Crystal & Space group & Case & Functional & Remark & Result \\
\hline
h-Fe$_3$O$_4$ & Cmcm, #63 & point defect $\mathrm{Mo_{Fe}}$ (site 1 of 2), 1 in 18 & r2SCAN & not the ground state; doubtful: the average over energy may be far from the value at the Fermi level itself, and can even change the other way & mean density of states in a window of roughly ±0.4 eV centred on E$_F$ 0.348 states/eV per atom; degree of spin polarisation around E$_F$ -86.09 % \\
TaWMo$_2$(100) & Immm, #71 & 11.1 Å film & r2SCAN+SOC & - & surface formation energy 3.82 J m⁻² \\